DFT results

compound; symmetry; case; method; remark; result
hydroxylated m-ZrO2(-111) with 4.5 bridging OH/nm²; -; "reaction O-H* + Hf(NMe2)4 → O-Hf(NMe2)3* + HNMe2 (Hf(NMe2)4 = tetrakis(dimethylamido)hafnium) at a full inhibitor layer of acetylacetone (enol) (bound by Hacac + OH* → C5H7O2* + H2O; 3.0 per nm²), 1.33 nm² periodic slab, gas held at 10 Pa"; transition-state theory on HSE06-D3(BJ)//r²SCAN+rVV10; "not checked against measurements; a higher saddle may lie on the way; an unconfirmed saddle; the separated products may be too high; with estimated vibrations"; "log10 of the site-normalised net rate (s⁻¹) at 150 °C, parallel reactions not considered -35.8; log10 of the site-normalised net rate (s⁻¹) at 250 °C, parallel reactions not considered -30.4; log10 of the site-normalised net rate (s⁻¹) at 350 °C, parallel reactions not considered -26.6"
OSiO_ads on rhodium (111); -; -; optB88-vdW//rev-vdW-DF2; the same calculation in rev-vdW-DF2 missed its lab check; formation energy referenced to gas-phase H2O, SiH4 and H2 -1.39 eV
zinc blende Si0.5Ge0.5; F-43m, no. 216; germanium interstitial, an ordered alloy, charge +1, spin 1/2, about Cs symmetry, nucleus: Si with 2 Si at 2.44 Å and 4 Ge at 2.47 to 2.62 Å, part of the defect and with the most spin; PBEsol on HSE06 geometries; this charge is never the stable one; Voronoi spin population of the atom 0.227 electrons
bond-breaking step that turns adsorbed Ti(NH2)Cl3 into adsorbed Ti(NH)Cl3 plus hydrogen adatom on N/Ti-terminated TiN(100); -; -; r²SCAN+rVV10//rev-vdW-DF2; this method puts whole depositions too far uphill; reaction energy with each species adsorbed separately 0.72 eV